| formula | symmetry | functional | result |
|---|---|---|---|
| manganese disilicide | P4/mmm, No. 123 | DFT (r2SCAN) | density of states within about 0.2 eV of the Fermi level 0.464 states/eV per atom; mean Fermi velocity 2.260 10⁵ m/s; spin polarisation near the Fermi level -79.26 %; largest spin moment on one atom 0.791 μB |
| Cu8 Ni1 Pt1 | P4/m, No. 83 | GAM | volume 12.7 Å³/atom |